Simulation summary

KAuBr2 in P-3m1 | HSE03 | calculated energy band gap: 1.93 eV
LaYSc2O6 in R32 | SevenNet-0 (machine-learned potential) | mean atomic volume: 13.2 Å³/atom
BaVCr2O7 in Pmmn | PBE+U | largest local magnetic moment (spin contribution): 2.100 μB
gold gallium telluride (AuGaTe2) in R3m, cell parameters taken from AuInTe2 | PW91 | mean magnitude of the group velocity on the Fermi surface: 3.671 10⁵ m/s
yttrium aluminum nitride (Y2Al3N5) in Immm, cell parameters taken from Y2Sc3N5 | DFT-PBEsol (remark: without LO-TO splitting) | highest optical phonon frequency at Γ: 626 cm^-1
cadmium zinc chloride (Cd2ZnCl6) in P-3m1, [11-20] axis strained by +4.5%, remaining dimensions unchanged | r2SCAN+D3(BJ) | energy difference ΔE with respect to the unstrained lattice: 6.566 meV/atom | axial stress under uniaxial loading (tensile positive): 2.215 GPa
NbRh intermetallic in Pmma, [010] axis strained by +2%, remaining dimensions unchanged | DFT-PBEsol | density of states within about 0.2 eV of the Fermi energy: 1.066 states/eV per atom | mean magnitude of the group velocity on the Fermi surface: 3.850 10⁵ m/s | energy difference ΔE with respect to the unstrained lattice: 6.582 meV/atom | axial stress under uniaxial loading (tensile positive): 7.085 GPa
LuInSi2O7 in C2 | MACE-MPA-0 (machine-learned potential) | bulk elastic modulus: 147 GPa
K2ClBr in R-3m, +2.25% biaxial strain in the (0001) plane, other dimensions held | PET-OMat-S (machine-learned potential) | lowest Γ-point phonon frequency excluding acoustic modes (imaginary reported as negative): 70.81 cm^-1
lead zirconium hafnium oxide (Pb2ZrHfO6) in P4mm | revPBE (remark: doubtful: it includes the strain energy of another functional's geometry) | heat of formation: -2.33 eV atom⁻¹
barium lanthanum tantalum oxide (Ba2LaTaO6) in R-3, (0001) in-plane biaxial strain of +3% | DFT-PBE (remark: doubtful) | direction-averaged hole mass mh (harmonic mean): 2.654 m_e
cubic Laves phase Au2Pb | DFT-r2SCAN (remark: without LO-TO splitting) | highest optical phonon frequency at Γ: 174 cm^-1
Cd3SSeTe in P3m1 | DFT-PBEsol (remark: without LO-TO splitting) | highest optical phonon frequency at Γ: 269 cm^-1
Cs2PdI6 in Fm-3m, +2% uniaxial strain along [110], other dimensions held | DFT-PBEsol | energy difference ΔE with respect to the unstrained lattice: 0.893 meV/atom | axial stress under uniaxial loading (tensile positive): 0.359 GPa
Ga2SeS in P63mc, (0001) in-plane biaxial strain of -1% | BLYP+D3(BJ) | average electron effective mass: 0.13 m_e
CdGe2HfO5 in P3m1 | rVV10 | mean atomic volume: 15.1 Å³/atom
MnCoNi6 intermetallic in P4/mmm, (001) in-plane biaxial strain of +1.6% | MEAM (force field) | mean atomic volume: 11.3 Å³/atom
scandium indium nitride (Sc3InN4) in C2/m, under biaxial strain of +1.6% in the (100) plane, other dimensions fixed | DFT-PBE | average nearest-neighbor distance ⟨dNN⟩: 2.265 Å | min. In–1NN distance: 2.362 Å | maximum first-shell bond length around indium: 2.375 Å
Li2Cd2NAs in R3m | PET-OMat-S (machine-learned potential) | elastic stiffness coefficient c11: 43.11 GPa | elastic stiffness coefficient c12: 89.25 GPa | elastic stiffness coefficient c13: 35.37 GPa | elastic stiffness coefficient c33: 119.7 GPa | elastic stiffness coefficient c44: 30.43 GPa
BaAlSiH in P3m1, (0001) in-plane biaxial strain of +0.5% | DFT (LDA) | calculated energy band gap: 0.52 eV
Pd2GeSi in P4/mmm | DFT-PBEsol | basal-plane ρλ: 9.293 10⁻¹⁶ Ω m² | bulk resistivity × MFP, c direction: 6.765 10⁻¹⁶ Ω m²
Hf2TiNbN4 in Pmmm, -2% biaxial strain in the (100) plane | PET-OMat-S (machine-learned potential) | mean atomic volume: 10.8 Å³/atom
GaS (gallium(II) sulfide), 2D sheet | CHGNet 0.3.0 (machine-learned potential) | mean in-plane stiffness (2D Young's modulus): 37.54 N/m
GaAl3PAs3 in R3m, (0001) in-plane biaxial strain of -2% | DFT-PBE | calculated energy band gap: 1.14 eV